Calculated properties

We ran DFT (PBEsol) on atomic fluorine adsorbed on the (111) surface of copper (Fm-3m, no. 225) (F in an hcp site at the close-packed B-type step (triangular microfacet) of unreconstructed vicinal (332), coordinated to 1 step-edge Cu and 2 terrace Cu, terrace width 11.7 Å, one F per 7.6 Å of step) (remark: not checked against measurements; on a coarse k-mesh; may be a saddle) and found that its energy above its best site at the step is 0.29 eV. When atomic oxygen adsorbed on the (111) surface of rhodium (Fm-3m, no. 225) (O adsorbed at the close-packed B step (triangular microfacet) of unreconstructed stepped (332) with 12.3 Å wide terraces, coordinated to 1 edge Rh, one adsorbate every 8.0 Å along the step) is calculated with DFT (PBEsol) (remark: not checked against measurements; on a coarse k-mesh; may be a saddle), the energy above its best site at the step is 1.13 eV. We ran DFT (PBEsol) on atomic fluorine adsorbed on the (0001) surface of ruthenium (P6<sub>3</sub>/mmc, no. 194) (stepped (01-19), unreconstructed, step type: A (close-packed, square microfacet), step sequence: alternating A/B, avg. terrace width: 10.5 Å, F line density: 1 per 8.1 Å of step, F site: fcc hollow at the step, bonded neighbors: 2 Ru (terrace) + 1 Ru (step foot)) (remark: not checked against measurements; on a coarse k-mesh; may be a saddle) and found that its energy above its best site at the step is 0.72 eV. When atomic sulfur adsorbed on the (111) surface of silver (Fm-3m, no. 225) (unreconstructed vicinal (557), A-type steps, 14.1 Å terraces, one S per 8.6 Å of step, S in an hcp site at the step, bound to 2 edge and 1 terrace Ag atoms) is calculated with DFT (PBEsol) (remark: not checked against measurements; on a coarse k-mesh; may be a saddle), the energy above its best site at the step is 0.28 eV.